Calculated properties

compound  case  theory  remark  result
unsupported 8-cation-layer (101) slab cleaved from ferroelectric o-HfO2 (Pca21)  polar direction c, strained +1.5% along both in-plane directions, no surface passivation  r2SCAN on r2SCAN+rVV10 geometries  not checked against measurements; includes the effect of the field from its faces' net charge; it may have no barrier to the lower form; only metastable  slab excess energy over the equally strained bulk, divided by the combined area of both faces 2.014 J/m²; total energy minus that of the strain-free bulk P21/c structure 663.2 meV per cation
a free-standing (111) film of 5 cation layers cut from polar orthorhombic (Pca21) Hf0.5Zr0.5O2  polar axis c, Hf and Zr in alternate planes, with 4 H2O taken up on each face per 45 Å² cell  r2SCAN+rVV10  not checked against measurements; includes the effect of the field from its faces' net charge  surface excess energy per unit area relative to the parent crystal and gaseous H2O at 0 K, averaged over both sides -0.176 J/m²; E_rel w.r.t. monoclinic P21/c bulk and H2O(g) at 0 K -11.1 meV per cation
unsupported 6-cation-layer (001) slab cleaved from ferroelectric o-ZrO2 (Pca21)  polar axis along c, under -3% biaxial strain, clean surfaces labeled by the as-cut polarization  r2SCAN on r2SCAN+rVV10 geometries  not checked against measurements; the film left that phase as it relaxed, and what it became depends on the search  slab excess energy over the equally strained bulk, divided by the combined area of both faces 1.270 J/m²; total energy minus that of the strain-free bulk P21/c structure 487.9 meV per cation; vacuum level difference between the polar faces (positive minus negative) 0.00 eV